DFT results

AgPb16Zr12Ti3O48 [P1] by r2SCAN meta-GGA (remark: the magnetic order is undecided) → net magnetic moment 0.01 μB per atom